Computed values

formula & system & theory & remark & infrared intensity (per cell, summed over both in-plane directions) [km/mol] \\
\hline
α-cristobalite SiO2(101) surface with 4.9 single silanol groups per nm² & band of the bend of OH bonded to Si (mixed with the Si-O stretch of OH bonded to Si; the higher in wavenumber of 2 such; one mode per cell) at the reacting site before the step O-HfCl3* + tBuOH → O-HfCl2(OtBu)* + HCl (earlier: HfCl4 binds at O-H and loses Cl as HCl), 1.6 nm² cell & PBEsol & not checked against measurements; rough, from few k-points & 200 \\